DFT results

Mg₂₀Sb₁₃ (R3̄m), element: Sb; r²SCAN+rVV10, calibrated; isomer shift of ¹²¹Sb: 1.09 mm/s
CsMo₃₀Sb₁₂P₂₄ (Pmm2), element: Sb; r²SCAN+rVV10, calibrated; isomer shift of ¹²¹Sb: -1.69 mm/s